[HSE06 ΔSCF on r²SCAN+rVV10 geometries] H–Si(111) (one Si–H bond per top-layer atom), C atom (in C2H5O2; bonded to 3 H and C) of reacted acetic acid (turned into C2H5O2 (with H from the slab, on Si)), areal coverage of 0.87 per square nanometer (remark: not checked against measurements; other products may be lower): core-level C 1s binding-energy shift (relative to C bonded to 3 H and C in gaseous AcOH) = -1.56 eV
[r²SCAN+rVV10] bare ruthenium(0001), tricarbonyl(trimethylenemethane)ruthenium adsorbed on a full inhibitor layer of N,N-dimethylaniline (bound by PhNMe2 → C8H10N* + ½ H2; 1.9 per nm²), 1.57 nm² supercell: shortest distance from the molecule's O to an inhibitor's H = 2.50 Å, height of the precursor's Ru above the undisturbed layer's top heavy atom = 2.6 Å, net Bader charge of the adsorbed molecule = -0.03 e
[LAK ΔSCF on r²SCAN geometries] InGaZnO4 in the amorphous phase, O atom (of a hydroxyl; neighbours In at 2.10 Å (which has 5 O), Ga at 2.22 Å (5 O), In at 2.28 Å (7 O); H at 1.011 Å; 1.01 Å from the defect) at interstitial H (charge -1; as a hydroxyl; nearest metals In at 2.4 Å, Zn at 2.5 Å, Ga at 2.6 Å, Zn at 2.9 Å and In at 3.0 Å) (remark: a learned potential made the glass; the structure isn't a minimum in HSE06; it may ionize in a larger cell; metals trap two of the electrons, and in HSE06 such forms are almost never as stable as charge +1; without the cell's charged background, about 0.2 eV higher per unit of positive charge): core-level O 1s binding-energy shift (relative to its element's mean in the defect-free film) = 0.61 eV
[CCSD(T)-corrected RPA+rSE//r²SCAN+rVV10] NH3 on amorphous SiO2 with 2.1 trimethylsiloxy (OSiMe3) and 2.1 OH groups per nm², associative (non-dissociative) adsorption at 0.69 nm⁻² (remark: not checked against measurements; distant slab atoms move, so it may depend on the cell's size; one small patch, and a learned potential made the glass; the surface is metastable, as it has a lower form): adsorption energy (negative if bound) = -0.61 eV
[r²SCAN+rVV10 on rev-vdW-DF2 geometries] unmodified HfO2(-111) in the monoclinic phase, ordered monolayer of the amine C10H6F17N (R-NH2 → RNH2*, R = 1H,1H,2H,2H-perfluorodecyl) (remark: not checked against measurements; a small difference, which magnifies errors): reaction energy per added molecule (on going from 2.29 to 3.44 per nm², negative if favourable) = -1.6 eV